Computed values

LDA run on cubic Sc3AlO in No. 221 finished: electronic density of states near the Fermi level (within about 0.2 eV) = 0.657 states/eV per atom
LDA run on MoSi2-type Zr2Pd in I4/mmm, +4.5% shear strain between [110] and [001] finished: electronic density of states near the Fermi level (within about 0.2 eV) = 0.660 states/eV per atom, mean Fermi speed = 4.324 10⁵ m/s, strain-induced change in total energy = 8.361 meV/atom, shear component of the stress tensor = 3.150 GPa
LDA run on hexagonal TiIr3 in No. 194 finished: electronic density of states near the Fermi level (within about 0.2 eV) = 0.864 states/eV per atom
r²SCAN run on orthorhombic Nb3Ru in No. 71 finished: electronic density of states near the Fermi level (within about 0.2 eV) = 0.578 states/eV per atom, mean Fermi speed = 5.386 10⁵ m/s, ħω_p (directional average) = 5.959 eV, bulk resistivity × MFP, directional mean = 9.725 10⁻¹⁶ Ω m², relative energy vs. the P4/mmm polymorph = 17.64 meV/atom
r²SCAN run on hexagonal NiSn in No. 194 finished: electronic density of states near the Fermi level (within about 0.2 eV) = 0.496 states/eV per atom, mean Fermi speed = 7.368 10⁵ m/s
TASK run on rhombohedral TiTa4 in No. 166 finished: electronic density of states near the Fermi level (within about 0.2 eV) = 1.311 states/eV per atom
GGA-PBEsol run on orthorhombic Nb8Al in No. 69 finished: electronic density of states near the Fermi level (within about 0.2 eV) = 0.989 states/eV per atom, G_Hill = 53.53 GPa, modulus of elasticity (Hill average) = 145.8 GPa, polycrystalline Poisson's ratio ν (Hill average) = 0.362, aggregate compressional wave velocity VP = 5.497 km s⁻¹, polycrystalline transverse sound velocity = 2.556 km s⁻¹
GGA-PBEsol run on orthorhombic Sc2Ni2Si in No. 71 finished: electronic density of states near the Fermi level (within about 0.2 eV) = 0.801 states/eV per atom, G_Hill = 47.72 GPa, modulus of elasticity (Hill average) = 127.8 GPa, polycrystalline Poisson's ratio ν (Hill average) = 0.339, aggregate compressional wave velocity VP = 6.129 km s⁻¹, polycrystalline transverse sound velocity = 3.025 km s⁻¹
GGA-PBEsol run on ThCr2Si2-type LaCo2Si2 in No. 139 finished: electronic density of states near the Fermi level (within about 0.2 eV) = 0.751 states/eV per atom, ħω_p (directional average) = 3.990 eV, free-carrier plasma energy in the ab plane = 3.232 eV, ħω_p,c = 5.185 eV, bulk resistivity × MFP, directional mean = 13.51 10⁻¹⁶ Ω m², (ρλ)_ab = 18.25 10⁻¹⁶ Ω m²
vdW-DF run on hexagonal TaAl in No. 187 finished: electronic density of states near the Fermi level (within about 0.2 eV) = 0.503 states/eV per atom, mean Fermi speed = 5.712 10⁵ m/s
LDA run on hexagonal Ag5Si in No. 189 finished: electronic density of states near the Fermi level (within about 0.2 eV) = 0.337 states/eV per atom
WC run on AgInGa2 in Pmm2 (remark: doubtful) finished: electronic density of states near the Fermi level (within about 0.2 eV) = 0.430 states/eV per atom, mean Fermi speed = 8.893 10⁵ m/s